Computed values

When orthorhombic SrPdSb [No. 62] is calculated with GGA-PBEsol, the mass per unit volume is 7.29 g/cm^3, the ΔE vs. competing phases is -25 meV per atom and the electronic density of states at the Fermi level N(EF) is 0.54 per eV per atom.